First-principles data

Within PBEsol, intermetallic Pt5Ni2 (I4/mmm, No. 139) (+0.5% uniaxial strain along [110]) is found to have a mean transverse strain ε_trans of -0.201 %. cobalt tin oxide (CoSnO3) (R-3, No. 148) (-3% uniaxial strain along [0001]) was studied in HSE06, where its mean transverse strain ε_trans equals 0.683 %. intermetallic La2Co4InGa3 (P-4m2, No. 115) (+0.5% uniaxial strain along [001]) was studied in r2SCAN, where its mean transverse strain ε_trans equals -0.186 %. Within HSE06+D3, ZrAs2O6F2 (P-3m1) (-2.4% uniaxial strain along [0001]) is found to have a mean transverse strain ε_trans of 0.185 %. Within PBEsol, intermetallic UCoAl4 (P-62m, No. 189) (+1% uniaxial strain along [0001]) is found to have a mean transverse strain ε_trans of -0.280 %. stannite CdCu2GeSe4 (+2.4% uniaxial strain along [110]) was studied in r2SCAN, where its mean transverse strain ε_trans equals -0.796 %. Within r2SCAN, intermetallic ZrNb2Mn (P4/mmm, No. 123) (+3% uniaxial strain along [110]) is found to have a mean transverse strain ε_trans of -1.326 %. h-BN (-1.2% uniaxial strain along [1-100]) was studied in r²SCAN+rVV10, where its mean transverse strain ε_trans equals 0.088 %. Within HSE06+D3, Mo2S7TeW2 (P3m1, No. 156) (+1.6% uniaxial strain along [11-20]) is found to have a mean transverse strain ε_trans of -0.261 %. vanadium cobalt iridium silicide (V2CoIrSi2) (P-4m2, No. 115) (-1% uniaxial strain along [110]) was studied in HSE06, where its mean transverse strain ε_trans equals 0.314 %. Within r2SCAN, Ge12PbSn3 (P3m1, No. 156) (-1% uniaxial strain along [11-20]) is found to have a mean transverse strain ε_trans of 0.249 %. Within r2SCAN, intermetallic SrCaAu2Ga2 (P-3m1, No. 164) (-1% uniaxial strain along [0001]) is found to have a mean transverse strain ε_trans of 0.247 %.